| formula | system | theory | remark | result |
|---|---|---|---|---|
| NH2 adsorbed on Rh(111) already carrying 4.0 C adatoms per square nanometre | in-plane cell area 1.01 nm² | rev-vdW-DF2 | this method missed its lab check on clean surfaces | reaction energy of formation from gaseous NH3 and gaseous H2 -0.30 eV; adsorption energy difference from the bare surface (positive if weaker) 0.18 eV |
| a-In-Ga-Zn-O (In:Ga:Zn = 3:1:2) containing an O_i defect | at a site where it rests at charge 0 as a peroxide ion, with O bonded to Zn at 2.02 Å, and O bonded to Zn at 1.93 Å, Ga at 1.98 Å, In at 2.39 Å, Fermi level at the conduction band minimum, against ½O2 | DD-PBE0 | a learned potential made the glass; not checked against measurements, and a related check on crystals missed; a single hole may be bound too weakly; one site in one model | ΔE_f (charge -1) 0.45 eV |
| absorbed moisture (a single H2O, molecular or as two -OH groups) in amorphous indium-gallium-zinc oxide with a metal atom ratio of 2:1:2 | at a site beside a void where it rests at charge 0 as two hydroxyls, with O bonded to In at 2.19 Å, Zn at 2.24 Å, In at 2.28 Å, and O bonded to Zn at 2.07 Å, Zn at 2.15 Å, In at 2.23 Å, Fermi level at the conduction band minimum, against water vapour | DD-PBE0 | a learned potential made the glass; not checked against measurements, and a related check on crystals missed; without dispersion; one site in one model | ΔE_f (charge 0) -0.59 eV |
| c-C(CC)CHCH(O)CHCH/Ru(10-11) | - | RPBE//rev-vdW-DF2 | the same calculation in rev-vdW-DF2 missed its lab check | formation energy E_f with respect to gaseous CH4, H2O and H2 9.56 eV |
| F_i defect in amorphous In-Zn oxide, cation ratio In:Zn = 2:1 | fluoride site at q = -1, F–In bond lengths 2.08 and 2.10 Å, Fermi level at the CBM, referenced to ½F2 | HISS | a learned potential made the glass; not checked against measurements; one site in one model | ΔE_f (charge -1) -3.21 eV |
| Ti(CH3CH(CH3)OH)N adsorbed on N/Ti-terminated TiN(100) | - | optB88-vdW//rev-vdW-DF2 | the same calculation in rev-vdW-DF2 missed its lab check | energy of formation from Ti(s), CH4(g), H2O(g), NH3(g) and H2(g) 1.60 eV |
| SiH3 adsorbed on Mo(110) already carrying 10.7 F adatoms per square nanometre | in-plane cell area 1.12 nm² | rev-vdW-DF2 | this method missed its lab check on clean surfaces; the layer rearranges into a higher form than its reference, and a lower one may exist; an adsorbed state may be short-lived; the layer has a lower arrangement that the search missed | reaction energy of formation from gaseous SiH4 and gaseous H2 -1.77 eV; adsorption energy difference from the bare surface (positive if weaker) 0.34 eV |
| Sc(cyclo[C(CH2)CHCHCHCH])(MeCp) adsorbed on Al/Sc-terminated Al3Sc(111) | - | rev-vdW-DF2 | this method missed its lab check | formation energy, ΔE_form, using solid Sc, CH4 gas and H2 gas as references 9.43 eV |
| atomic H adsorbed on Al/Ir-terminated IrAl(110) precovered with 3.9 Al per nm² | in-plane cell area 1.02 nm² | optB88-vdW//rev-vdW-DF2 | the same calculation in rev-vdW-DF2 missed its lab check on clean surfaces | formation energy relative to H2(g) -0.64 eV; adsorption energy difference from the bare surface (positive if weaker) -0.06 eV |
| Cl on O's site in amorphous Ga2O3 | at an O site originally bonded to Ga at 1.86 Å, Ga at 1.94 Å, Ga at 2.05 Å, Ga at 2.08 Å, Fermi level at the conduction band minimum, against ½Cl2 and ½O2 | HSE06 (relaxed in HSE06) | a learned potential made the glass; not checked against measurements; one site in one model; the ion has left its site, so it's more like an interstitial near a neutral vacancy; includes a lasting rearrangement of the glass | ΔE_f (charge -1) 3.05 eV |
| MoH2(cyclo[CCHCHCHCH])Cp adsorbed on Si-terminated Mo3Si(110) | - | rev-vdW-DF2 | this method missed its lab check | formation energy, ΔE_form, using solid Mo, CH4 gas and H2 gas as references 9.36 eV |
| adsorbed Co(CH2CHCH2)(CO) on CoSi(100) (mixed Co/Si termination, 12.8 Si/nm² preadsorbed) | in-plane cell area 1.17 nm² | r²SCAN+rVV10//rev-vdW-DF2 | the same calculation in rev-vdW-DF2 missed its lab check on clean surfaces; the slab's lower magnetic state isn't used | formation energy referenced to solid Co and gas-phase CH4, H2O and H2 4.24 eV; adsorption energy difference from the bare surface (positive if weaker) 0.44 eV |
| interstitial O in amorphous In-Ga oxide (In:Ga = 1:5) | at a site where it rests at charge 0 as a peroxide ion, with O bonded to Ga at 1.96 Å, Ga at 1.98 Å, and O bonded to In at 2.06 Å, In at 2.26 Å, Fermi level at the conduction band minimum, against ½O2 | r2SCAN meta-GGA | a learned potential made the glass; not checked against measurements, and a related check on crystals missed; a single hole may be bound too weakly; one site in one model | ΔE_f (charge -1) -0.03 eV |
| F occupying the oxygen site in amorphous 1:2:1 In-Ga-Zn oxide | O position with first-shell Ga at 1.88, 1.93, 1.98 Å in the undefected host, E_F at the CB minimum, (1/2)F2 and (1/2)O2 as energy references | HISS | a learned potential made the glass; not checked against measurements; one site in one model | ΔE_f (charge +1) -0.48 eV |
| Ti(N(CH3)2)Cl adsorbed on Al-terminated γ-TiAl(110) | - | RPBE//rev-vdW-DF2 | the same calculation in rev-vdW-DF2 missed its lab check; may include the slab's own magnetism | energy of formation from Ti(s), CH4(g), NH3(g), HCl(g) and H2(g) -0.23 eV |
| H_i near the SiO2/4H-SiC interface, polar (0001) and (000-1) faces | 2.0 Å into the amorphous SiO2 from interface 2, the C face, (000-1), of 4H-SiC against SiO2, bonded to 1 O at charge +1, bonded to 1 C at charge -1, Fermi level at the VBM of 4H-SiC, against H2 molecules | HISS | one site in one model; not checked against measurements | ΔE_f, charge state +1 -1.12 eV |
| SiH2Cl surface species on NiSi(010) with Ni and Si in the outermost layer (axis lengths b < a < c) | - | r²SCAN+rVV10//rev-vdW-DF2 | the same calculation in rev-vdW-DF2 missed its lab check; some starts fell apart, so it may be short-lived | formation energy E_f with respect to gaseous SiH4, HCl and H2 -1.96 eV |
| cyclo[CH2CH2CHCHCH] adsorbed on Si/Ti-terminated C54-TiSi2(131) (axes a < b < c) | - | rev-vdW-DF2 | this method missed its lab check | reaction energy of formation from gaseous CH4 and gaseous H2 4.05 eV |
| CH2CNHC adsorbed on Co(0001) | - | RPBE//rev-vdW-DF2 | the same calculation in rev-vdW-DF2 missed its lab check | formation energy E_f with respect to gaseous CH4, NH3 and H2 5.84 eV |
| Cl occupying the oxygen site in amorphous 4:1:1 In-Ga-Zn oxide | on the oxygen site formerly bound to gallium at 2.00 Å, zinc at 2.07 Å and indium at 2.27 and 2.30 Å, Fermi energy at the conduction band edge, with respect to ½Cl2 and ½O2 | r2SCAN meta-GGA | a learned potential made the glass; not checked against measurements; one site in one model; includes a lasting rearrangement of the glass | ΔE_f (charge +1) 0.85 eV |
| CH2CCH adsorbed on Ir(211) | - | RPBE//rev-vdW-DF2 | the same calculation in rev-vdW-DF2 missed its lab check | reaction energy of formation from gaseous CH4 and gaseous H2 3.22 eV |
| self-trapped holes (a peroxide at charge +2) in amorphous In-Ga-Zn oxide (In:Ga:Zn = 5:1:3) | on atoms within a few Å of an O site at the top of the valence band, originally bonded to Zn at 1.98 Å, Ga at 1.99 Å, Zn at 2.16 Å, In at 2.16 Å, Fermi level at the conduction band minimum, against the perfect film | DD-PBE0 | a learned potential made the glass; not checked against measurements, and a related check on crystals missed; one site in one model | ΔE_f (charge +2) 3.04 eV |
| Mo(CH3C(CH2)(CH3)N) adsorbed on Mo/Si-terminated tetragonal MoSi2(110) | - | r²SCAN+rVV10//rev-vdW-DF2 | the same calculation in rev-vdW-DF2 missed its lab check | formation energy referenced to solid Mo and gas-phase CH4, NH3 and H2 4.20 eV |
| F at an interstitial site in low-density amorphous InGaZnO4, ρ = 5.53 g cm⁻³ | fluoride site at q = -1, bond lengths F–Zn 1.92 and 2.02 Å, F–In 2.39 Å, E_F at the CBM, relative to ½F2 | DD-PBE0 | a learned potential made the glass; not checked against measurements; one site in one model | ΔE_f (charge -1) -3.98 eV |